Task: estimate the PET-OMat-S (machine-learned potential) result for 1T-S2W (at a pressure of 0.5 GPa) (remark: doubtful: it includes the strain energy of another functional's geometry).
Answer: enthalpy relative to the R3m phase 278.7 meV per atom

Q: What does optB88-vdW give for monoclinic NaS3Ta (C2/m) (at a pressure of 2 GPa) (remark: doubtful: it includes the strain energy of another functional's geometry)?
A: The enthalpy relative to the R3m phase is -175.6 meV per atom.